First-principles data

amorphous Al2O3 with a surface OH density of 7.2 nm⁻², Hf atom (in a molecule with no bond to the surface; bonded to 12 C) of intact adsorbed HfCp2Me2, areal coverage of 0.90 per square nanometer by r2SCAN+rVV10 (remark: one small patch, and a learned potential made the glass; the surface is metastable, as it has a lower form) → min. Hf-C bond distance 2.24 Å, length of the longest hafnium–carbon bond 2.55 Å, height h above the top non-H atom of the adsorbate-free slab 1.9 Å